* bare β-Ga2O3(010), ligand transfer O* + NbCl5 → O-NbCl4* + Cl*, which hands Cl to a top Ga atom (originally bonded to 3 O), 1.37 nm² cell: r²SCAN+rVV10 (remark: the surface is metastable, as it has a lower form) Cl-Ga distance at the transition state (a bond that the reaction forms) 2.20 Å, Nb-O distance at the transition state (a bond that the reaction forms) 1.88 Å, Nb-Cl distance at the transition state (a bond that the reaction breaks) 2.75 Å, lower bound on the transition state's imaginary frequency 27 cm-1